Computed values

Au (gold) [#225], fully relaxed (001)[100] shear deformation by DFT (r2SCAN) → distance between the Au-Au neighbours that the load stretches most (at 0% shear strain) 2.917 Å, distance between the Au-Au neighbours that the load stretches most (at 1.4% shear strain) 2.938 Å, distance between the Au-Au neighbours that the load stretches most (at 3.5% shear strain) 2.979 Å, distance between the Au-Au neighbours that the load stretches most (at 4.4% shear strain) 3.000 Å, distance between the Au-Au neighbours that the load stretches most (at 5.2% shear strain) 3.023 Å, distance between the Au-Au neighbours that the load stretches most (at 5.9% shear strain) 3.042 Å